Simulation summary

- neutral La atom interacting with a neutral Tl atom in vacuum, lowest-energy electronic solution found: scalar-relativistic r²SCAN highest occupied orbital energy (1.5 Å apart) -3.48 eV, highest occupied orbital energy (1.6 Å apart) -3.39 eV, highest occupied orbital energy (1.8 Å apart) -3.17 eV, highest occupied orbital energy (2 Å apart) -2.98 eV, highest occupied orbital energy (2.2 Å apart) -2.84 eV, highest occupied orbital energy (2.4 Å apart) -3.31 eV
- the reaction MoCp2Cl2* + B* → MoCp2Cl* + BCl* on Mo(110): harmonic transition-state theory on optB88-vdW//rev-vdW-DF2 (remark: the same calculation in rev-vdW-DF2 missed its lab check on barriers; the barrier may be far too high, as the path may not begin at the reactant's lowest pose) log10 of the forward rate constant in s⁻¹ (200 °C, per site at unit coverages) -4.0, log10 of the forward rate constant in s⁻¹ (300 °C, per site at unit coverages) -1.0, log10 of the forward rate constant in s⁻¹ (400 °C, per site at unit coverages) 1.1, log10 of the backward rate constant in s⁻¹ (300 °C, per site at unit coverages) -22.7
- the reaction CCCC* → CCC* + C* on Al-terminated Al3Ta(110): rev-vdW-DF2 C-C distance in the transition state (breaking bond) 2.12 Å, magnitude of the transition state's imaginary frequency (rigid slab) 329 cm-1, zero-point correction to the forward barrier -0.07 eV
- amorphous ternary oxide containing indium and gallium in a mole ratio of 1 to 5, O atom (bonded to 2 Ga; to 3 Ga without the defect; 1.85 Å from the defect) at an O vacancy (charge +2; the missing O was bonded to 3 Ga; nearest metals Ga at 2.1 Å, Ga at 2.6 Å, Ga at 2.7 Å, Ga at 3.1 Å and Ga at 3.4 Å): LAK on r²SCAN geometries (remark: such values missed their lab check; a learned potential made the glass; includes a lasting rearrangement of the glass) quadrupole coupling C_Q of ¹⁷O -6.64 MHz
- CaSi in No. 63, Ca_{Si} center: PBEsol + defect scattering theory (remark: not checked against measurements) residual resistivity in the dilute limit (averaged over directions) 76.8 μΩ cm per at.%
- oxidation of the Si–Ge bond in the SiGe cluster model SiH2(OH)-Ge(SiH3)3 by H2O2 in aqueous solution, pathway other than the lowest located, oxidation via two or more elementary steps, 3 additional waters treated explicitly, 1 molar etchant: r²SCAN-D4/SMD//B3LYP-D4 (remark: this method missed its lab check; ωB97M-V's barriers for Ge and SiGe are far above those from measured etch rates) Gibbs energy barrier at 25 °C (largest rise from the reactants or any minimum reached first) 61.0 kJ/mol
- the gas-phase dissociative ionization e⁻ + IrF3(NH2) → IrF2(NH2) + F⁺ + 2 e⁻: PBE0-D3(BJ)//ωB97X-D3(BJ) (remark: not checked against measurements) thermochemical threshold energy at 0 K 21.06 eV
- C2H5-covered Al-terminated RuAl(100), cell cross-section 1.07 nm^2: optB88-vdW//rev-vdW-DF2 (remark: not checked against measurements) mean formation energy per adsorbate (0.9 per nm², against CH4(g) and H2(g)) 0.67 eV, mean formation energy per adsorbate (2.8 per nm², against CH4(g) and H2(g)) 0.66 eV, mean formation energy per adsorbate (3.7 per nm², against CH4(g) and H2(g)) 0.65 eV, mean formation energy per adsorbate (4.7 per nm², against CH4(g) and H2(g)) 0.69 eV, mean formation energy per adsorbate (5.6 per nm², against CH4(g) and H2(g)) 0.75 eV, mean formation energy per adsorbate (6.5 per nm², against CH4(g) and H2(g)) 0.91 eV
- diamond cubic Si in No. 227, Cd_{i} center, N↑ − N↓ equivalent to 1 μB at q = +1 and 0 μB at q = 0, higher-lying local minimum at q = +1: DD-r²SCAN (remark: one charge is never the lowest (negative U); one vibration describes it poorly; such barriers missed their lab check, and real ones can be far lower) classical capture barrier from the configuration-coordinate curves (hole capture at charge 0) 0.17 eV
- 4H-SiC in P63mc, interstitial Zn, 4H polytype, charge +2, no free-carrier scattering, 1e20 defects/cm³: r²SCAN + T-matrix and Boltzmann transport (remark: this method missed its lab check on dopants that give free carriers; the defect's scattering is probably a little low) mean phonon-defect scattering rate from the force-constant change alone (2 THz) 0.082 ns⁻¹, mean phonon-defect scattering rate from the force-constant change alone (3 THz) 0.47 ns⁻¹, mean phonon-defect scattering rate from the force-constant change alone (4 THz) 1.8 ns⁻¹, mean phonon-defect scattering rate from the force-constant change alone (6 THz) 14 ns⁻¹, mean phonon-defect scattering rate from the force-constant change alone (8 THz) 89 ns⁻¹, mean phonon-defect scattering rate from the force-constant change alone (12 THz) 170 ns⁻¹
- tetragonal PbTiO3, Ta_{i} center: r2SCAN (remark: this charge state isn't settled) distance from the Ta atom to its nearest neighbour, O (charge -1) 1.99 Å
- ordered Hf0.5Zr0.5O2 in No. 7, (N_{O}–Va_{O}) defect complex, alloy with ordered site occupancies, energetically preferred defect structure taken separately for each charge: r2SCAN (remark: the supercell may bias an open shell's anisotropy; not checked against measurements) slope of the formation energy with tensile biaxial strain in the (001) plane (charge 0) 38 meV/%, slope of the formation energy with tensile strain under uniaxial stress along [100] (charge 0) 18 meV/%
- Si-Si bond-breaking attack of HF2⁻(aq) on the SiH2F-SiH3 cluster model of silicon, 1 M etchant, 3 more waters treated explicitly, associative channel: LC-ωPBE-D3(BJ)/SMD//B3LYP-D4 (remark: this method missed its lab check) Gibbs energy barrier at 25 °C (largest rise from the reactants or any minimum reached first) 85.6 kJ/mol, log10 of the Eyring rate per bond in s⁻¹ (25 °C, 1 mol/L of etchant) -2.2
- bare Co(0001) versus amorphous SiO2 with 4.1 OH per nm², initial uptake of bis(cyclopentadienyl)cobalt after the inhibitor (dimethylamino)trimethylsilane (100 Pa; a full layer wherever it stays), precursor at 10 Pa: transition-state theory on optB88-vdW//r²SCAN+rVV10 (no better than guessing on published processes) (remark: r2SCAN+rVV10 missed its lab check on sticking probabilities; first steps on ideal surfaces, not a film's selectivity; one patch of a glass that a learned potential made; the slab has a lower form; this approach missed its lab check on selectivity; uptake on Co(0001) may be too high; uptake on SiO2 is rough) log10 of the uptake rate on Co(0001) over that on SiO2 (150 °C) 30.9, log10 of the uptake rate on Co(0001) over that on SiO2 (250 °C) 26.1
- TiN in Fm-3m, interstitial Fe: optB86b-vdW on r²SCAN geometries (remark: not checked against measurements) solution energy (against bulk Fe) 6.31 eV
- clean Ir(111) single-crystal surface, ordered monolayer of the thiol C4H10S (R-SH → RS* + ½ H2, R = butyl), 3.93 × 10¹⁴ molecules/cm², 1 per cell: rev-vdW-DF2 (remark: not checked against measurements) work function of the uncoated surface 5.77 eV
- MgAl2O4 spinel, C_{O} center, optimal growth conditions for doping, C at 0 eV and O at -5.36 eV on a chemical-potential scale where the pure elements are 0: r²SCAN with HSE06 band edges (remark: not checked against measurements) formation energy with Fermi level at valence band top (charge +1) 1.84 eV, formation energy with Fermi level at valence band top (charge 0) 4.93 eV, formation energy with Fermi level at valence band top (charge -1) 9.13 eV, formation energy with Fermi level at valence band top (charge -2) 14.57 eV, formation energy with Fermi level in mid gap 4.93 eV
- antimony ad-atom on a single freestanding sheet of 2H-phase MoSe2: r²SCAN+rVV10 most stable charge with Fermi level in mid gap 0.00 e
- YCl2(C2H4)⁺ + Cl + 2e⁻ channel in electron ionization of gaseous YCl3(C2H4): CCSD(T)//ωB97X-D3(BJ) (remark: not checked against measurements) thermochemical threshold energy at 0 K 11.44 eV
- low-density amorphous InGaZnO4 (5.53 g/cm³), O atom (bonded to 2 Ga and 1 Zn; 3.86 Å from the defect) at interstitial H (charge -1; as a hydroxyl; nearest metals Zn at 2.6 Å, In at 2.8 Å, Ga at 2.9 Å, Ga at 2.9 Å and In at 3.1 Å): HSE06 on r²SCAN geometries (remark: such values missed their lab check; a learned potential made the glass; it may ionize in a larger cell; metals trap two of the electrons, and in HSE06 such forms are almost never as stable as charge +1; the sign means little, as η is near 1) quadrupole coupling C_Q of ¹⁷O -5.77 MHz
- amorphous ternary oxide containing indium and gallium in a mole ratio of 1 to 1, O atom (bonded to 2 In and 1 Ga; 2.68 Å from the defect) at an O vacancy holding one H (charge +1; as H on metal; the missing O was bonded to 1 In and 3 Ga; nearest metals Ga at 1.8 Å, In at 2.0 Å, Ga at 2.5 Å, Ga at 2.7 Å and Ga at 3.0 Å): r2SCAN (remark: not checked against measurements; a learned potential made the glass; without the cell's charged background, about 0.2 eV higher per unit of positive charge; with the core hole its sign may differ) initial-state O 1s binding-energy shift (relative to its element's mean in the defect-free film) -0.09 eV, initial-state O 1s binding-energy shift (relative to the same atom without the defect) 0.10 eV
- vapor-phase conversion of BBr3 and SiH3N(CH3)2 into BBr2N(CH3)2 and SiH3Br by exchange of ligands: PW6B95-D3(BJ)//ωB97X-D3(BJ) (remark: not checked against measurements) activation enthalpy at 298 K (from separated reactants, singlet path) -37.3 kJ/mol
- F⁻-induced Ge–H bond scission in the SiGe model cluster GeH(SiH3)(OH)–H in water, 1 M etchant, 3 more waters treated explicitly, associative channel: r²SCAN-D4/SMD//B3LYP-D4 (remark: this method missed its lab check; the change with temperature is unreliable; rough, as its top isn't a saddle; ωB97M-V's barriers for Ge and SiGe are far above those from measured etch rates) log10 of the Eyring rate per bond in s⁻¹ (80 °C, 1 mol/L of etchant) -8.9
- gas-phase reaction FeF2 → FeF + F: PBE0-D3(BJ) Fe-F distance to the leaving ligand in the reactant 1.748 Å, total Wiberg-Mayer bond order to the leaving ligand 0.54, relaxed force constant of the bond that breaks 406 N/m, Bader charge on the leaving ligand in the reactant -0.72 e, electronic dissociation energy to unrelaxed fragments 548 kJ/mol
- 2H-MoTe2 in No. 194, F_{i} center, chemical potentials referenced to the elemental phases: HSE06 (remark: a lower state may be missing; not checked against measurements) formation energy with Fermi level in mid gap -1.62 eV, most stable charge with Fermi level in mid gap -1 e, formation energy with Fermi level at valence band top (charge +1) -1.43 eV, formation energy with Fermi level at valence band top (charge -1) -1.01 eV
- amorphous ternary oxide containing indium and zinc in a mole ratio of 5 to 1, In atom (bonded to 5 O; to 6 O without the defect; 2.76 Å from the defect) at an O vacancy holding one H (charge +1; as H on metal; the missing O was bonded to 4 In and 1 Zn; nearest metals Zn at 1.9 Å, In at 2.4 Å, In at 2.6 Å, In at 2.8 Å and In at 2.8 Å): HSE06 on r²SCAN geometries (remark: such values missed their lab check, which had only other elements; a learned potential made the glass) quadrupole coupling C_Q of ¹¹⁵In 229 MHz
- Si dangling bond (backed by two Si and one O) with added H near the interface of HfO2/nitrided SiO2 on Si(001), 0.4 Å below the upper SiO2/Si(001) interface (interface 1), in the Si: HSE06 (remark: one site in one model; shallow levels aren't counted; a lower structure may be missing) stable charge across the gap of Si 0.00 e
- wurtzite BeO in No. 186, B_{Be} center, charge-state-specific ground-state geometry: DD-r²SCAN (remark: not checked against measurements) relaxation volume (charge +1, Fermi level at the valence band top) -2.3 Å³, relaxation volume (charge +1, Fermi level at the conduction band bottom) 5.8 Å³, slope of the formation energy with tensile biaxial strain in the (001) plane (charge +1, Fermi level at the valence band top) 115 meV/%, slope of the formation energy with tensile strain under uniaxial stress along [100] (charge +1, Fermi level at the valence band top) 43 meV/%
- borophosphosilicate glass with three B and two P to 14 Si (modelled as Si28B6P4O75), reaction P=O + HF → P(F)-OH of one molecule with one P=O bond, at one 1.45 Å bond picked for a low transition state, with the attacked P bonded to 4 O, and the double bond's O to 1 P: r²SCAN+rVV10 (remark: this method missed its lab check on reaction energies; the glass is a bond-switching model) free energy of reaction (each gas at 1 bar, 25 °C) 0.52 eV, free energy of reaction (each gas at 1 bar, 400 °C) 1.11 eV, free energy of reaction (each gas at 1 bar, 900 °C) 1.88 eV
- gas-phase reaction CH3CH(CH3)NCCH2 → CH3CHCH2 + CH2CNH: RPBE//PBE0-D3(BJ) (remark: not checked against measurements) reaction enthalpy at 298 K 54.1 kJ/mol
- O vacancy near the amorphous Al2O3/amorphous In3GaZn2O8 interface, 0.6 Å into the amorphous In3GaZn2O8 from interface 2, total charge 0, reaction: the O vacancy + H2 → 2 H on its cations: HSE06 (remark: one path at one site in one model; an end point may not be fully relaxed; the path dips below its end; the products have a lower arrangement; not checked against measurements) energy of the final state relative to the neutral site alone and H2 in the gas 0.16 eV
- amorphous multicomponent oxide with In, Ga and Zn cations in a mole ratio of 2:2:1, Ga atom (bonded to 4 O at 1.79 to 1.87 Å), defect-free, melt-quenched sample 4: r²SCAN with semicore states (remark: such values missed their lab check; a learned potential made the glass; the sign means little, as η is near 1) quadrupole coupling C_Q of ⁷¹Ga -18.3 MHz